Calculations on tetragonal CoFe2Pt5 (P4/mmm, no. 123) with r2SCAN yield a bulk modulus K of 235 GPa.

With r²SCAN+rVV10, against HSE06's band edges, we obtain for a Cr_Mg center in monoclinic Mg3SSe2 (Cc, no. 9) a depth of the deepest chromium defect level of 1.45 eV, a defect donor level below the conduction band edge of 2.40 eV and an acceptor ionization energy of 2.96 eV.

Calculations on a triclinic Cd8Hg3MnTe12(100) slab (P1, no. 1) with r²SCAN+rVV10 (remark: may be polar) yield a surface formation energy of 0.50 J/m².

Calculations on trigonal CoGaMn (P3m1, no. 156) with r2SCAN (remark: the magnetic order is undecided) yield a magnetization M of 0.35 μB per atom.

With r2SCAN, we obtain for hexagonal BiZr5 (P-62m, no. 189) a V/N of 23.4 Å^3/atom.

Calculations on orthorhombic S3SbSc (Pnma, no. 62) with r2SCAN yield a modulus of rigidity (G) of 21 GPa and a Young's modulus of 51 GPa.

With r2SCAN, we obtain for rhombohedral MgO6PbSr3 (R-3c, no. 167) (without spin polarization) a ΔHf of -2.50 eV/atom.

Calculations on Pd3Pb (Pm-3m) with r2SCAN yield a volumetric mass density of 12.92 g/cm^3, an energy relative to competing phases of -63 meV atom⁻¹, a cohesive energy of 4.08 eV/atom and a density of states at the Fermi energy of 0.18 per eV per atom. Measurements on it find a density of 13.32 g/cm³ (synthetic).

With HSE06, we obtain for rhombohedral Ge3LiSbTe5 (R3m, no. 160) a calculated Eg of 1.03 eV.

With HSE06, we obtain for trigonal Mg4Mo2O9 (P-3c1, no. 165) a calculated min. direct gap of 1.49 eV and a calculated energy gap including spin-orbit interaction of 1.44 eV.

With r2SCAN, we obtain for YZrNi2 (P21/m) a mean formation energy of a set of vacancies of 1.83 eV.

With r2SCAN, we obtain for SrGaGe (P63/mmc) a volumetric mass density of 5.11 g/cm^3, an energy relative to competing phases of -11 meV atom⁻¹, a cohesive energy of 3.47 eV/atom and a density of states at the Fermi energy of 0.33 per eV per atom.

With r2SCAN, we obtain for an antiperovskite InNNd3(100) slab (remark: on the Nd2N side of (100), N next to Nd, H to N and Nd) a ΔE‡_diss(NH3*, r²SCAN) of 0.61 eV and a r2SCAN saddle-point energy for NH3 dissociation of -0.141 eV.

Calculations on Cr3Ir7 (P21/m) with r2SCAN yield a ΔHf of -0.22 eV/atom.

With r2SCAN, we obtain for orthorhombic LaNb3O9 (Cmcm, no. 63) a magnetization M of 0.00 μB per atom.

With HSE06, we obtain for tetragonal Ca14CdO16Zn (P4/mmm, no. 123) a V/N of 13.5 Å^3/atom.